When CdHgSeTe (Pm) (under uniaxial strain of +1.6% in the [001] direction) is calculated with WC, the volume per atom is 31.8 Å^3/atom.
We ran DFT-r2SCAN on CaCu₂Zn₃ (P6/mmm) and found that its volume per atom is 16.1 Å^3/atom.